Within r²SCAN+rVV10, GdSBr [Pmmn] is found to have an enthalpy of formation of -2.25 eV atom⁻¹.

ZrNb2B6 [P6/mmm, #191] was studied in r2SCAN meta-GGA, where its enthalpy of formation equals -0.85 eV atom⁻¹.

Within r²SCAN+rVV10, LaLuSb2 [R-3m, #166] is found to have an enthalpy of formation of -1.36 eV atom⁻¹.

Within r2SCAN meta-GGA, LaZrTa5W3 [P4/nmm] (no spin) is found to have an enthalpy of formation of -0.02 eV atom⁻¹.